* fluorinated α-Al2O3(0001) with 5.1 terminal F and 5.1 bridging F per nm², recoil ejection of AlF2 from the surface, single trajectory, E_recoil = 14.82 eV, AlF2 with its bridging ligands kicked collectively along the outward normal, 2 Al–O + 2 F–Al bonds to the surface, Al depth 1.61 Å below the top atom, cell area 1.37 nm², 0 K: r2SCAN molecular dynamics largest slab-atom displacement at the moment the ejected AlF2 comes clear 0.47 Å